Simulation summary

Task: estimate the r²SCAN result for Al$_8$Cu$_4$Th [I4/mmm].
Answer: mass per unit volume 5.83 g/cm3, decomposition energy (negative if stable) 13 meV atom⁻¹, crystal binding energy relative to isolated atoms 4.17 eV/atom and DOS(E$_F$) 0.36 per eV per atom

Task: estimate the r²SCAN result for the (110) surface of Ag2BeSiSe4 [I-4].
Answer: E$_{surf}$ 0.53 J/m^2

Q: What does r2SCAN+rVV10 give for Sn$_2$RuLa$_5$ [Pbam]?
A: The net magnetization is 0.00 μB per atom.

Task: estimate the r2SCAN+U result for Ce$_4$LiNa$_4$Rb$_7$F$_{24}$ [P1] (remark: the magnetic order is undecided).
Answer: maximum magnetic moment on an individual atom 0.93 Bohr magnetons, saturation magnetization 0.06 T and energy of the lowest non-ferromagnetic order relative to the ferromagnetic state 0.0 meV per magnetic atom

Task: estimate the r2SCAN+rVV10 result for Zr$_2$CN$_4$ [P$\bar{3}$m1].
Answer: bulk elastic modulus 174 GPa

Task: estimate the RPBE result for the (110) surface of Zr4MnCu [P4/mcc] (slab: large).
Answer: DFT-RPBE adsorption energy E$_{ads}$ of O -2.235 eV

Task: estimate the r2SCAN+U result for neutral V$_{\mathrm{Fe}}$ in FeGd$_3$O$_6$ [Cmc2$_1$].
Answer: change in total cell magnetization due to one vacancy 6 Bohr magnetons

Q: What does r²SCAN give for Al$_9$Rh$_3$Y$_2$ [Cmcm]?
A: The ΔE$_f$ is -0.89 eV/atom.